crystal  method  remark  thermochemical threshold E_th(0 K) [eV]
the gas-phase dissociative ionization e⁻ + PtCl(CO) → Pt(CO)⁺ + Cl + 2 e⁻  PBE0-D3(BJ)//ωB97X-D3(BJ)  not checked against measurements  12.38
gas-phase dissociative ionization e⁻ + InH2(OEt) → InH2 + OEt⁺ (rearranged) + 2 e⁻  ωB97M-V//ωB97X-D3(BJ)  not checked against measurements  9.56
RuCl3⁻ formation by electron attachment to gas-phase RuCl3Br with loss of a neutral bromine atom  CCSD(T)//ωB97X-D3(BJ)  not checked against measurements; some of this molecule's thresholds have a large triples correction; a ground state's spin is unsure  -1.88
dissociative electron attachment to gas-phase AlCl2(NCO) forming NCO⁻ and AlCl2  B2GP-PLYP-D3(BJ)//ωB97X-D3(BJ)  not checked against measurements  1.67
dissociative electron capture by gaseous POBr to give PBr + O⁻  CCSD(T)//ωB97X-D3(BJ)  not checked against measurements  5.01
gas-phase dissociative ionization e⁻ + ZnCl2(NMe3) → ZnCl2⁺ + NMe3 + 2 e⁻  PBE0-D3(BJ)//ωB97X-D3(BJ)  not checked against measurements  12.49
the gas-phase dissociative ionization e⁻ + GaOF → GaO⁺ + F + 2 e⁻  B2GP-PLYP-D3(BJ)//ωB97X-D3(BJ)  not checked against measurements  14.71
SnHI2⁻ formation by electron attachment to gas-phase SnH2I2 with loss of a neutral hydrogen atom  ωB97M-V//ωB97X-D3(BJ)  not checked against measurements  -0.44